Computed values

NbCrP in #189
functional: r2SCAN
density of states within about 0.2 eV of the Fermi level: 0.720 states/eV per atom
largest spin moment on one atom: 0.000 μB